According to v2-sregTM, the (110) surface of Ba2AuCu intermetallic (Fm-3m, No. 225) (thickness t = 11.0 Å) (remark: doubtful) has a density of states within about 0.2 eV of the Fermi level of 1.093 states/eV per atom. At the r2SCAN+SOC level, the (10-11) surface of Ba4Zn2In intermetallic (R-3m, No. 166) (thickness t = 9.8 Å) shows a density of states within about 0.2 eV of the Fermi level of 0.807 states/eV per atom. According to optB88-vdW, the (11-20) surface of WCo intermetallic (R-3m, No. 166) (thickness t = 5.4 Å) has a density of states within about 0.2 eV of the Fermi level of 1.332 states/eV per atom, a spin polarisation near the Fermi level of -17.76 % and a largest spin moment on one atom of 0.709 μB. According to SCAN+rVV10, the (100) surface of Pt8Ge (platinum germanide) (I4/mmm, No. 139) (thickness t = 16.5 Å) has a density of states within about 0.2 eV of the Fermi level of 0.940 states/eV per atom.